RPBE gives tetragonal magnesium fluoride [P4_2/mnm] (rutile structure, uniaxial tensile stress along [100]) (remark: the same calculation in r2SCAN missed its lab check) an ideal tensile strength (first maximum of the true stress) of 10.8 GPa.
RPBE predicts that a single Au adatom on Rh(111) (remark: the same calculation in r2SCAN+rVV10 missed its lab check on metal adatoms) has an Ead, free-atom reference (negative for exothermic adsorption) of -2.445 eV.
r2SCAN+rVV10 predicts that the band of the rock of CH3 bonded to C (mixed with the C-C stretch of CH3 bonded to C; the 2nd highest in wavenumber of 3 such; 3 modes per cell) at the reacting site after the step N-H* + Hf(NEtMe)4 → N-Hf(NEtMe)3* + HNEtMe on α-cristobalite SiO2(101) with 4.9 NH2 per nm² (1.6 nm² cell) (remark: not checked against measurements; one of several forms of this termination; the product may have lower forms) has a per-cell infrared absorption intensity for light polarized normal to the surface of 6.6 km/mol.
HSE06 on r2SCAN geometries gives an In atom (bonded to 6 O at 2.11 to 2.29 Å) in In-Zn-O in the amorphous phase (In:Zn at. ratio 1:2) (defect-free quenched configuration #6) (remark: such values missed their lab check, which had only other elements; a learned potential made the glass) a ¹¹⁵In quadrupolar coupling constant C_Q of -142 MHz.
rev-vdW-DF2 predicts that the reaction Ru(cymene)(chd)* → Ru(cymene)* + chd* on Ru(10-15) precovered with 0.6 cymene per nm² (1.69 nm² cell, chd: 1,3-cyclohexadiene, cymene: p-cymene) (remark: this method missed its lab check on clean surfaces' barriers; the barrier may be far too high, as the path may not begin at the reactant's lowest pose; the layer rearranges into a higher form than its reference, and a lower one may exist; close to its periodic image, so may depend on the cell's size; the search may have missed a lower arrangement of the layer) has an apparent activation barrier, referenced to the gas-phase reactant of -4.21 eV and a coverage-induced shift of the transition-state energy from its clean-surface value, both relative to the gas phase of 0.98 eV.
rev-vdW-DF2 gives a parallel bilayer van der Waals heterostructure of SnS2 on HfS2 undergoing interlayer sliding from AbC AbC to AbC BcA (stacking order: bottom → top, anions: uppercase, in-plane lattices: strained to match) (remark: not checked against measurements; this method probably binds layers somewhat too strongly) an E_bind in the AbC AbC stacking of 17.98 meV/Å^2, a sliding energy barrier from AbC AbC stacking of 23.04 meV per unit cell, an interlayer sliding barrier per area (AbC AbC start) of 2.003 meV/Å^2 and a sliding barrier relative to AbC BcA stacking of 6.89 meV per unit cell.
transition-state theory on PBEsol predicts that a single O adatom on monolayer 1T-PtS2 (remark: the same calculation in r2SCAN+rVV10 missed its lab check on barriers; the prefactor is assumed, and may be tenfold off) has a hop frequency per pathway in the easiest direction at 25 °C of 1.2e-26 s⁻¹, a hop frequency per pathway in the easiest direction at 100 °C of 8.9e-19 s⁻¹, a hop frequency per pathway in the easiest direction at 250 °C of 9.3e-10 s⁻¹ and a hop frequency per pathway in the easiest direction at 400 °C of 9.9e-05 s⁻¹.
r²SCAN predicts that Y migration by the vacancy mechanism in TaB2 [P6/mmm] (on Ta's site, paired with a vacancy of Ta) has a Bader charge of Y in the lowest-energy configuration of 1.50 e, a magnetic moment of Y in the lowest-energy state of 0 Bohr magnetons, a defect-induced volume change upon relaxation, lowest-energy state of 1.9 Å³, a closest Y-B contact in the lowest-energy structure of 2.48 Å and a closest Y-Ta contact in the lowest-energy structure of 3.11 Å.
r²SCAN gives crystalline InGaZnO4 (R3m) containing 4.9×10²⁰ cm⁻³ of substitutional Sn on 4% of the Zn positions (Ga/Zn layer-ordered crystal, periodic neutral dopants, pristine r2SCAN cell, no SOC) (remark: the same calculation in HSE06 missed its lab check) an optical effective mass for E ∥ c (pure host, rigid bands, equal electron count) of 0.424 m₀ and a conductivity effective mass perpendicular to c (pristine host, rigid-band model, same electron density) of 0.411 m₀.
binary-encounter-Bethe (BEB) theory on G0W0 levels//ωB97X-D3(BJ) predicts that gaseous Ir(SiH3)(CO)3 (name: tricarbonyl(silyl)iridium) (remark: not checked against measurements) has a maximum total electron ionization cross section σ_max of 20.0 Å² and a position of the maximum in the electron ionisation cross-section of 77 eV.
HSE06 gives gallium on the silicon site near the interface of SiO2 on polar-face Al0.25Ga0.75N (amorphous SiO2 on Al0.25Ga0.75N(000-1) (N face), interface no. 2, 1.2 Å from the interface into the SiO2, nearest neighbours 1 N + 3 O) (remark: one site in one model; a metastable level; this method missed its lab check; includes rebonding) a position of the vertical 0 → -1 level above the top of the valence band of Al0.25Ga0.75N of 2.21 eV, a reorganisation energy released in charge state -1 after vertical charge transition from 0 of 1.49 eV and a ΔQ (0/-1) of 4.4 amu^½ Å.
PW6B95-D3(BJ)//ωB97X-D3(BJ) gives the gas-phase proton-transfer reaction Ir(OH)3F3 + H2O → Ir(OH)4F2 + HF (remark: the same calculation in ωB97M-V missed its lab check on activation energies; strong spin-orbit coupling is left out) an enthalpy change from separated reactants to the quartet-path TS at 298 K of 140.7 kJ/mol.
DD-PBE0 on HSE06 geometries gives manganese incorporated on the hafnium sublattice in tetragonal hafnium silicate [I4_1/amd] (-1 charge state, total spin 2, close to C2v) a net unpaired spin on all hafnium atoms combined of 0.01 electrons, a net unpaired spin on all manganese atoms combined of 3.83 electrons, a net unpaired spin on all oxygen atoms combined of 0.15 electrons and a net unpaired spin on all silicon atoms combined of 0.01 electrons.
PBEsol on HSE06 geometries gives a hafnium–vacancy defect pair (Hf_Al–V_Al) in wurtzite aluminum nitride [P6_3mc] (charge +1, spin 3/2, about Cs symmetry, nucleus: Al with 4 N at 1.87 to 1.88 Å, 1.87 Å from the atom with the most spin, mean of 2 alike) (remark: the ground state is unsure) a ²⁷Al CQ of -2.61 MHz and a Voronoi spin population of the atom of 0.002 electrons.
ωB97X-D3(BJ) gives the post-reaction complex of the ligand exchange GeH4 + Al(CH3)2Cl → GeH3Cl + AlH(CH3)2 in the gas phase (multiplicity = 1) a separation of the aluminum and hydrogen atoms between which the reaction forms a bond of 1.61 Å and a Mayer bond order of the new Al–H bond made by the reaction of 0.89.
RPBE//r2SCAN+rVV10 predicts that the ligand transfer F* + SnCl2 → Cl* + SnFCl, which hands Cl to a top Hf atom (originally bonded to 5 F and 3 O) on fluorinated monoclinic HfO2(-111), with 18.3 F per nm² (1.31 nm² cell) (remark: not checked against measurements; the starting site has a lower form; the surface is metastable, as it has a lower form) has an adsorption energy before reaction (negative if bound) of 0.23 eV and an energy of reaction from isolated reactants to desorbed products, with the surface in its most stable structure found of 0.79 eV.
HSE06 predicts that vanadium incorporated on the boron sublattice in c-boron nitride (charge +1, spin 1/2, about D2d symmetry, nucleus: V with 4 N at 1.79 Å, part of the defect and with the most spin) has a Voronoi spin population of the atom of 0.943 electrons, a s-projected spin magnetization within the atom's PAW sphere of 0.008 electrons, a Np↑ − Np↓ in the atom's PAW sphere of 0.001 electrons and a d-orbital spin population in the atom's PAW sphere of 0.952 electrons.
LAK on r2SCAN geometries gives an O atom (bonded to 2 Ga and 1 Zn; 2.78 Å from the defect) at interstitial H (charge -1; as a hydroxyl; nearest metals Ga at 2.5 Å, Zn at 2.6 Å, Ga at 2.7 Å, Zn at 2.7 Å and Zn at 2.9 Å) in Ga-Zn-O in the amorphous phase (Ga:Zn at. ratio 2:1) (remark: such values missed their lab check; a learned potential made the glass; metals trap two of the electrons; includes a lasting rearrangement of the glass) a C_Q(¹⁷O) of 5.54 MHz.
RPBE at r2SCAN's lattice predicts that a fluorine–silicon defect pair (F_O–Si_Y) in cubic yttria (charge +2, C1 symmetry, local vibrational mode: the 2nd highest of 4) (remark: its lab check passed, but had no case like this) has a harmonic frequency ω of 756 cm⁻¹.
PBEsol on r2SCAN geometries gives vacancy-mediated gallium diffusion in orthorhombic zirconium disilicide [Cmcm] (substitutional on the Si site, bound to V_Si, lattice parameters c < a < b) (remark: not checked against measurements; activation energies built on it missed their lab check) an Em in the (010) plane of 1.16 eV, an upper bound on the barrier to 3D long-range migration, Em of 1.82 eV and an E_saddle,max (solute hops) − E_min (solute–vacancy pair) of 0.87 eV.
r2SCAN+rVV10 predicts that the reaction Zn-O + H2 → Zn-H + H-O of one molecule with one Zn-O bond in amorphous ZnSnO3 (at one 1.99 Å bond picked as typical, with the attacked Zn bonded to 4 O, and the leaving O to 4 Zn at angles of 90°, 109° and 113° to the bond, at the transition state) (remark: a learned potential made the glass; other bonds change too; reducing the cations instead may be far more favourable; a higher saddle may lie on the way) has a ν_imag (rest of the glass frozen) of 498 cm⁻¹, a Zn–O distance for the scissile bond (attacked to departing atom) of 3.10 Å, a distance between the attacked Zn and the attacking H of the molecule of 1.77 Å, a H(attacking)–H(transferred) distance of 0.91 Å and a leaving O–transferred H separation of 1.33 Å.
r²SCAN gives a carbon–vacancy defect pair (C_P–V_P) in zinc-blende indium phosphide (charge state 0) (remark: such values missed their lab check, which had only other elements; one k-point can split like atoms by about 0.3 eV) an initial-state ΔBE(In 3d) vs. defect-free crystal (single atom at r = 4.0 Å from defect center) of 0.46 eV, an initial-state ΔBE(In 3d) vs. defect-free crystal (single atom at r = 4.2 Å from defect center) of -0.17 eV, an initial-state ΔBE(P 2p) vs. defect-free crystal (single atom at r = 4.7 Å from defect center) of 0.19 eV, an initial-state ΔBE(P 2p) vs. defect-free crystal (single atom at r = 5.3 Å from defect center) of 0.12 eV, an initial-state P 2p BE shift vs. the perfect crystal (avg. of 4 atoms, 5.4 Å from defect center) of -0.08 eV and an initial-state ΔBE(P 2p) vs. defect-free crystal (single atom at r = 5.5 Å from defect center) of -0.02 eV.
r2SCAN ΔSCF gives a beryllium–hydrogen defect pair (Be_Ga–H_i) in CuAu-I ordered In0.5Ga0.5As (In and Ga in alternate (001) planes (the real alloy is mostly random), charge 0, atom: Be with 3 As at 2.22 to 2.25 Å, part of the defect) (remark: such values missed their lab check, which had only other elements; one k-point can split like atoms by about 0.3 eV; functionals differ on Be's initial-state shifts) an initial-state component of the Be 1s XPS chemical shift, referenced to beryllium substituting for gallium in the -1 charge state of 0.43 eV and a core-hole screening contribution to the Be 1s binding-energy shift with respect to substitutional Be_Ga with charge -1 of 0.16 eV.
harmonic transition-state theory on rev-vdW-DF2 predicts that the reaction AlCpI* → AlI* + (Cp)* on Al/Rh-terminated RhAl(110) (remark: this method missed its lab check on barriers; an adsorbate's ring lies on the surface, and has nearly left its metal) has a log10 k_fwd (s⁻¹) at 200 °C of 10.3, a log10 k_fwd (s⁻¹) at 300 °C of 10.9 and a log10 k_fwd (s⁻¹) at 400 °C of 11.3.
LC-ωPBE-D3(BJ)/SMD//B3LYP-D4 predicts that the attack of HF on Si(OH)3-OTi(OH)3 (a cluster representing titanium silicate) that breaks the Si–O bond in water (3 additional explicit water molecules, 1 M etchant, associative mechanism) (remark: this method missed its lab check; includes the metal's uptake of water; the metal may hold too few waters; forms with a further bridge, which can be much lower, were left out) has a complexation free energy at 25 °C (reactant complex minus separated reactants) of -3.5 kJ/mol, a relative Gibbs energy of TS1 (Si-F formation, 25 °C, separated reactants taken as zero) of 36.7 kJ/mol, a ΔG(separated reactants → intermediate adduct) at 25 °C of 6.9 kJ/mol and a ΔG(isolated reactants → transition state 2) for cleavage of the Si–O bond at 25 °C of 33.7 kJ/mol.
LAK on r2SCAN geometries gives an O atom (bonded to 3 Ga; 3.44 Å from the defect) at an O vacancy holding two H (charge 0; as two H on metals; the missing O was bonded to 3 Ga; nearest metals Ga at 1.7 Å, Ga at 2.1 Å, Ga at 2.9 Å, Ga at 3.2 Å and Ga at 3.5 Å) in amorphous Ga2O3 (remark: such values missed their lab check; a learned potential made the glass) a C_Q(¹⁷O) of 5.63 MHz.
LAK on r2SCAN geometries predicts that Si:V (Fd-3m, 3.12 at.% substitutional, N_V = 1.5×10²¹ cm⁻³) (neutral dopants in a periodic supercell, undoped r2SCAN lattice parameters, without SOC) (remark: not checked against measurements; its carriers are neither clearly free nor bound) has a supercell magnetic moment per dopant atom of 3 Bohr magnetons, a local magnetic moment of V of 2.28 Bohr magnetons and a local magnetic moment on the neighbors of V of -0.02 Bohr magnetons.
ωB97M-V//ωB97X-D3(BJ) predicts that the gas-phase protolysis MoOClI3 + HI → MoOI4 + HCl has an Eckart transmission coefficient for the highest-energy transition state at 100 °C of 1.1, an Eckart transmission coefficient for the highest-energy transition state at 200 °C of 1.1, an Eckart transmission coefficient for the highest-energy transition state at 300 °C of 1 and an Eckart transmission coefficient for the highest-energy transition state at 400 °C of 1.
DD-RSH-CAM gives palladium incorporated on the zinc sublattice in orthorhombic ordered Mg0.5Zn0.5O [Pmc2_1] (chemically ordered alloy) (remark: less sure for a partly filled d or f shell; the host's gap may be too wide) a (+2/+1) thermodynamic transition level above the valence band edge of 1.25 eV, a (+2/+1) thermodynamic transition level below the conduction band edge of 4.48 eV, a (+1/0) thermodynamic transition level above the valence band edge of 2.59 eV, a (+1/0) thermodynamic transition level below the conduction band edge of 3.14 eV, a (0/−1) thermodynamic transition level above the valence band edge of 4.44 eV and a (0/−1) thermodynamic transition level below the conduction band edge of 1.29 eV.
r2SCAN on HSE06 geometries predicts that bismuth incorporated on the silicon sublattice in orthorhombic disilicon dinitride oxide [Cmc2_1] (charge -2, spin 1/2, about C1 symmetry, nucleus: N with 2 Si at 1.67 to 1.68 Å and 1 Bi at 2.24 Å, 2.24 Å from the atom with the most spin) (remark: this charge is never the stable one) has a ¹⁴N NQCC of -2.24 MHz and a Voronoi spin population of the atom of 0.043 electrons.
transition-state theory on r2SCAN+rVV10 predicts that the reaction N-ZrCl3* + NH3 + NH3 → N-ZrCl2(NH2)* + NH3·HCl (co-reactant's ligand exchange; following N-H* + ZrCl4 → N-ZrCl3* + HCl; the grafted Zr is bonded to one N and three NH2 of the surface) on β-Si3N4 (0001) surface with NH2 and NH densities of 6.0 and 6.0 nm⁻², respectively (slab model with a 1.50 nm² lateral cell) (remark: this method missed its lab check on barriers; the products lie above the transition state) has a log10 k_ads→TS (k in s⁻¹) at 100 °C of 1.6, a log10 k_ads→TS (k in s⁻¹) at 200 °C of 3.4, a log10 k_ads→TS (k in s⁻¹) at 300 °C of 4.6 and a log10 k_ads→TS (k in s⁻¹) at 400 °C of 5.4.
B3LYP-D4/C-PCM predicts that the second transition state in the aqueous oxidation of the Ge-Si bond of Ge(OH)3-SiH3 (a cluster model of SiGe) by peracetic acid (3 further explicit waters, etchant at 1 mol/L, multistep oxidation; at this point: Ge-O forms, O-O breaks and H transfer) has a length of the Ge–Si bond to the leaving group of 3.183 Å, a magnitude of the imaginary wavenumber of 385 cm⁻¹, a Ge-O distance (forming bond) of 2.430 Å and an angle between the incoming and leaving groups at the reaction center of 33 °.